Computed values

compound; space group; case; functional; remark; mean size of an atom's magnetic moment [μB]; largest size of an atom's magnetic moment [μB]
iron disilicide; P4/mmm; Si lattice sites left vacant at random, starting from ferromagnetic order, with defects on 9% of silicon positions, or 6.2 out of 100 sites in the crystal; GGA-PBEsol; not fully relaxed; 0.02; 1.46
amorphous Ni36Al24N40; -; melt-quenched, begun with parallel moments; GGA-PBEsol; "some light atoms bonded to each other; its elements have begun to separate, so it may depend on the cell's size; not fully relaxed; a learned potential made the glass"; 0.01; 0.44
Ru; P63/mmc; randomly placed Mn atoms on Ru sites, 3.1 per 100 lattice sites, begun with parallel moments; GGA-PBEsol; -; 0.01; 0.46
molybdenum; Im-3m; Mn randomly substituted for Mo, c = 3.0/100 per lattice site, FM starting guess; r2SCAN on PBEsol geometries; this functional tends to overestimate metals' moments; 0.13; 3.23
OsAl; Pm-3m; Os randomly substituted for Al, starting from ferromagnetic order, with defects on 12% of aluminum positions, or 6.1 out of 100 sites in the crystal; LDA on PBEsol geometries; relaxed without spin; 0.01; 0.70
trinickel aluminide; Pm-3m; Al randomly substituted for Ni, starting from ferromagnetic order, with defects on 4% of nickel positions, or 2.9 out of 100 sites in the crystal; LDA on PBEsol geometries; any ferromagnetism of this host is weak, and may not be real; 0.03; 0.11
dicobalt silicide; Pnma; Si randomly substituted for Co, starting from ferromagnetic order, with defects on 18% of cobalt positions, or 12.0 out of 100 sites in the crystal; GGA-PBEsol; "any ferromagnetism of this host is weak, and may not be real; a cell changed shape, which a film might not allow"; 0.03; 0.34
cobalt monosilicide; P2_13; random distribution of interstitial oxygen, c = 6.2/100 per lattice site, FM starting guess; r2SCAN on PBEsol geometries; this functional tends to overestimate metals' moments; 0.11; 1.10